Simulation summary

## substitutional Ni at the Ti site 3.1 Å below the Si/Ti-terminated TiSi(210) surface, axis convention b < c < a
rev-vdW-DF2 results
perpendicular height of nickel measured from the outermost atoms of the clean surface: -2.69 Å
Ni displacement from the ideal lattice site: 0.47 Å
d_min(Ni–Si): 2.46 Å
d_min(Ni–Ti): 2.68 Å
net charge on nickel (Bader partitioning): -0.26 e
maximum relaxation distance of any host atom: 0.15 Å